DFT results

Task: estimate the r2SCAN+rVV10 result for a neutral Sc vacancy in Sc3In3Al2N8 [P3m1] (32-atom cell, from the pure elements).
Answer: defect formation enthalpy ΔHf 9.82 eV

Q: What does DFT-PBEsol give for a neutral S-on-Te antisite (site 1 of 2) in Sn4AsTe2S [P2/m] (32-atom cell, from the pure elements)?
A: The defect formation enthalpy ΔHf is -0.15 eV.

Q: What does MACE-MPA-0 (machine-learned potential) give for the point defect V_Ga^0 (next to 5 Ga) in BaPdGa6 intermetallic [P4/mmm] (32-atom cell, from the pure elements)?
A: The defect formation enthalpy ΔHf is 1.21 eV.

Q: What does DFT (r2SCAN) give for the point defect V_Pt^0 (6-fold site) in CaMg2Pt9 intermetallic [R-3m] (36-atom cell, from the pure elements) (remark: doubtful)?
A: The defect formation enthalpy ΔHf is 1.77 eV.

Q: What does DFT (r2SCAN) give for a neutral Au vacancy (next to 3 As) in Sr2Au2PAs [P-6m2] (24-atom cell, from the pure elements)?
A: The defect formation enthalpy ΔHf is 0.67 eV.

Q: What does MACE-MPA-0 (machine-learned potential) give for the point defect V_Ir^0 in IrCo3Al4 intermetallic [P4/mmm] (32-atom cell, from the pure elements)?
A: The defect formation enthalpy ΔHf is 2.02 eV.

Task: estimate the r2SCAN+SOC result for the point defect Sn_Pd^0 (site 2 of 3) in strontium palladium tin arsenide (Sr2Pd4Sn3As) [P-4m2] (30-atom cell, from the pure elements) (remark: doubtful: it includes the strain energy of another functional's geometry).
Answer: defect formation enthalpy ΔHf 0.87 eV

Q: What does PET-OMAD-S (machine-learned potential) give for the point defect Ba_i^0 in ordered Ba0.5Sr0.5PdGa [P-3m1] (24-atom cell, from the pure elements)?
A: The defect formation enthalpy ΔHf is 2.00 eV.